Simulation summary

Within r2SCAN with HSE06 band edges, interstitial Ta in monoclinic HfO2 [P21/c] (remark: a lower state may be missing; spin-orbit coupling matters here, and is left out; less sure for a partly filled d or f shell; an unsure finite-size correction; the host's gap may be too narrow) is found to have a (4+/5+) level relative to the valence band maximum of 2.16 eV, a (4+/5+) level's depth below the conduction band minimum of 3.52 eV, a (3+/4+) level relative to the valence band maximum of 2.98 eV, a (3+/4+) level's depth below the conduction band minimum of 2.71 eV, a (2+/3+) level relative to the valence band maximum of 3.25 eV and a (2+/3+) level's depth below the conduction band minimum of 2.44 eV. Within r2SCAN, a Ga atom (bonded to 5 O; 3.36 Å from the defect) at an O vacancy holding one H (charge +1; as H on metal; the missing O was bonded to 3 In; nearest metals In at 2.1 Å, In at 2.1 Å, In at 2.2 Å, Zn at 2.9 Å and Ga at 3.4 Å) in a-InGaZnO₄ (cooling rate 3 K/ps) (remark: such values missed their lab check; a learned potential made the glass) is found to have a C_Q (e²qQ/h) of ⁷¹Ga of -21.2 MHz and an EFG asymmetry parameter η of 0.82. Within scalar-relativistic r2SCAN, a neutral Ca atom interacting with a neutral Nb atom in vacuum (lowest electronic state found, relative to the separate atoms) (remark: not checked against measurements) is found to have an E_int at R = 0.6 Å of 842.2 eV, an E_int at R = 0.7 Å of 513.0 eV, an E_int at R = 0.8 Å of 316.1 eV, an E_int at R = 0.9 Å of 194.8 eV, an E_int at R = 1 Å of 124.5 eV and an E_int at R = 1.1 Å of 80.91 eV. The reaction Hf(NMe2)4 → Hf(NMe2)3* + NMe2* (Hf(NMe2)4 = tetrakis(dimethylamido)hafnium) on clean Mo(110) (1.12 nm² cell) was studied in RPBE//r2SCAN+rVV10 (remark: not checked against measurements), where its E(adsorbed products) − E(separated reactants) equals -0.17 eV. Within r2SCAN+rVV10, a free-standing (100) film of 8 cation layers cut from tetragonal (P42/nmc) ZrO2 (indexed on a 3.6 × 3.6 × 5.2 Å cell, with 5 H2O taken up on each face per 37 Å² cell) (remark: not checked against measurements) is found to have a mean bond length in cation plane 1 from each surface, averaged over both sides of 2.117 Å, a mean bond length in cation plane 2 from each surface, averaged over both sides of 2.162 Å, a mean bond length in cation plane 3 from each surface, averaged over both sides of 2.158 Å and a mean bond length in cation plane 4 from each surface, averaged over both sides of 2.158 Å. Within rev-vdW-DF2, NH/NiAl(100) adlayer system with Al termination (1.0 nm² cell) (remark: the surface itself rearranges) is found to have a Φ at 6.0 adsorbates per nm² of 2.73 eV, a Bader net charge per adsorbed species (mean) at 6.0/nm² of -1.67 e, a Φ at 8.0 adsorbates per nm² of 2.63 eV, a Bader net charge per adsorbed species (mean) at 8.0/nm² of -1.67 e, a Φ at 12.1 adsorbates per nm² of 2.44 eV and a Bader net charge per adsorbed species (mean) at 12.1/nm² of -1.66 e. the homogeneous gas-phase silylation step SiCl(CH₃)₃ + Si₂H₆ → CH₃Si(CH₃)₂SiH₃ + SiH₃Cl was studied in transition-state theory with Eckart tunneling on PBE0-D3(BJ)//ωB97X-D3(BJ) (remark: not checked against measurements), where its log10 of the high-pressure-limit rate constant (cm³ molecule⁻¹ s⁻¹) at 100 °C equals -49.7, its log10 of the high-pressure-limit rate constant (cm³ molecule⁻¹ s⁻¹) at 200 °C equals -42.4, its log10 of the high-pressure-limit rate constant (cm³ molecule⁻¹ s⁻¹) at 300 °C equals -37.5 and its log10 of the high-pressure-limit rate constant (cm³ molecule⁻¹ s⁻¹) at 400 °C equals -34.1. F substituting for W in an off-center position in W (tungsten) [No. 229] was studied in PBEsol + defect scattering theory (remark: spin-orbit coupling would change it), where its residual resistivity per atomic percent in the dilute limit equals 14.4 μΩ cm per at.%. Within HSE06, interstitial O in amorphous In-Ga-Zn-O with an In:Ga:Zn atomic ratio of 2:1:1 (at a site where it rests at charge 0 as a peroxide ion, with O bonded to Ga at 2.09 Å, In at 2.29 Å, and O bonded to In at 2.18 Å, In at 2.19 Å) (remark: a learned potential made the glass; not checked against measurements, and a related check on crystals missed; one site in one model) is found to have a (2-/0) level relative to the valence band maximum of 1.55 eV. silicon (space group Fd-3m) substitutionally doped with boron to 7.7×10²⁰ atoms/cm³ (1.56 atomic percent) (periodic array of neutral dopants, at the undoped r2SCAN lattice, no spin-orbit coupling) was studied in TASK on r2SCAN geometries (remark: the same calculation in HSE06 missed its lab check), where its m_opt (pristine host, rigid-band model, equal hole density) equals 0.332 mₑ and its bare plasma frequency ωp of the pristine host under rigid-band p-type doping to the same carrier density equals 1.79 eV. B incorporated on the In sublattice (B_In) in bixbyite indium(III) oxide (on the 24d site with 6 O neighbours at a mean 2.19 Å) was studied in r2SCAN with HSE06 band edges + a polaron self-interaction correction (remark: the carriers may be the host's own; a charge may not be stable; the host's gap may be too narrow; the carriers probably lie mostly on the host's atoms), where its (+/2+) level relative to the valence band maximum equals 0.93 eV and its (+/2+) level's depth below the conduction band minimum equals 1.68 eV. Within r2SCAN+rVV10, one Sn atom adsorbed on the Ta-terminated side of a clean θ-TaN(0001) slab (remark: this method missed its lab check on metal adatoms; the program warned about an electronic state; the slab's magnetism may be an artefact) is found to have a ΔE_ads from the free atom (negative = exothermic) of -4.743 eV. Within r2SCAN + T-matrix and Boltzmann transport, Zr incorporated on the Si sublattice (Zr_Si) in β-silicon nitride (neutral, 1e20 defects/cm³) (remark: this method missed its lab check; this method makes the pure crystal's conductivity far too high) is found to have an average phonon-defect scattering rate at 2 THz due to force-constant changes only of 1.4 ns⁻¹, an average phonon-defect scattering rate at 3 THz due to force-constant changes only of 17 ns⁻¹, an average phonon-defect scattering rate at 4 THz due to force-constant changes only of 37 ns⁻¹, an average phonon-defect scattering rate at 6 THz due to force-constant changes only of 180 ns⁻¹, an average phonon-defect scattering rate at 8 THz due to force-constant changes only of 150 ns⁻¹ and an average phonon-defect scattering rate at 12 THz due to force-constant changes only of 100 ns⁻¹. SiF adspecies on the Si termination of NbSi₂(10-12) was studied in rev-vdW-DF2, where its shortest bond from adsorbate Si to surface Si equals 2.40 Å, its shortest Si-Nb distance (adsorbate Si, surface Nb) equals 2.67 Å and its F–Si bond length in the adsorbate equals 1.62 Å. Within rev-vdW-DF2, an ordered monolayer of the carboxylic acid C11H5F17O2 (R-COOH → RCOO* + H*, R = 1H,1H,2H,2H-perfluorodecyl, H* on a surface anion) on pristine (001) facet of monoclinic-phase WO₃ (3.69 molecules per nm², 2 per cell) (remark: this kind of calculation missed its lab check; such tilts were far too large; protons moved, so the layer isn't quite the equation's product) is found to have an avg. tail tilt vs. surface normal of 23 degrees. Within HSE06, cation-codoped polar orthorhombic HfO₂ containing Si (3.12% of cation sites) and Sn (3.12% of cation sites) (stress-free, one quasi-random Hf30SiSnO64 cell, single domain, axis 1 the long one and 3 along the polarization as counted from fluorite) (remark: not checked against measurements) is found to have an e33 piezoelectric coefficient of -1.82 C m⁻², an e31 piezoelectric coefficient of -2.84 C m⁻², an e32 piezoelectric coefficient of -1.64 C m⁻², an e15 piezoelectric coefficient of -0.60 C m⁻² and an e24 piezoelectric coefficient of 0.62 C m⁻².